Calculated properties

crystal & case & functional & remark & transition-state energy relative to that on the clean surface, both referenced to the gas phase [eV] \\
\hline
reaction Ru(EtCp)2* → Ru(cyclo[C(CHCH3)CHCHCHCH])(EtCp)* + H* on Ru(0001) precovered with 7.5 NH per nm² & simulation cell of 1.59 nm² in the surface plane & RPBE//rev-vdW-DF2 & it binds differently on the clean surface & 1.15 \\